Simulation summary

Calculations on the recoil ejection of AlCl2 from the surface of initially clean Al(110) surface with Cl at a coverage of 8.9 × 10¹⁴ cm⁻² (kick along the outward normal to the group AlCl2 as a whole, which has 2 Al-Cl bonds to the surface and whose Al lies 1.66 Å below the highest atom, 0.90 nm² cell at 0 K) with r2SCAN molecular dynamics (remark: not checked against measurements) yield an outward E_kin of AlCl3 after escape (estimate for 3.329 eV recoil) of 0.29 eV, an outward E_kin of AlCl3 after escape (estimate for 3.782 eV recoil) of 0.62 eV, an outward E_kin of AlCl3 after escape (estimate for 4.883 eV recoil) of 0.91 eV and an outward E_kin of AlCl3 after escape (estimate for 5.626 eV recoil) of 1.08 eV.